{"compound": "reaction Ru(dmpd)2* → Ru(CH3C(CH2)CHC(CH2)CH2)(dmpd)* + H* on Ru(10-15) precovered with 11.8 H per nm²", "system": "1.69 nm² cell, dmpd: 2,4-dimethylpentadienyl", "method": "rev-vdW-DF2", "remark": "this method missed its lab check on clean surfaces' barriers", "transition-state level on the energy profile, with the gas-phase reactant as zero [eV]": -1.59}
{"compound": "the reaction Ir(C2H4)2(Cp)* → Ir(C2H4)2* + (Cp)* on Ir(111) precovered with 1.9 (Cp) per nm²", "system": "1.61 nm² cell", "method": "RPBE//rev-vdW-DF2", "remark": "the layer has a lower arrangement that the search missed; the path may rise further; any barrier to entering the layer is left out; only an estimate, as no saddle converged", "transition-state level on the energy profile, with the gas-phase reactant as zero [eV]": 2.09}
{"compound": "reaction MoO2(acac)2* → MoO2(CH3C(O)CC(CH3)O)(acac)* + H* on Mo(110) precovered with 4.6 H per nm²", "system": "1.75 nm² cell, acac: acetylacetonate", "method": "rev-vdW-DF2", "remark": "this method missed its lab check on clean surfaces' barriers", "transition-state level on the energy profile, with the gas-phase reactant as zero [eV]": -5.26, "change in apparent activation energy relative to the clean surface, both measured from the gas phase [eV]": 0.15}
{"compound": "reaction Rh(EtCp)(cod)* → Rh(cyclo[CH2CH2CHCHCH2CHCHCH])(EtCp)* + H* on Rh(111) precovered with 5.7 CO per nm²", "system": "1.57 nm² cell, cod: 1,5-cyclooctadiene", "method": "RPBE//rev-vdW-DF2", "remark": "the barrier may be too high, as the path starts above the reactants' lowest state; any barrier to entering the layer is left out", "transition-state level on the energy profile, with the gas-phase reactant as zero [eV]": 1.23}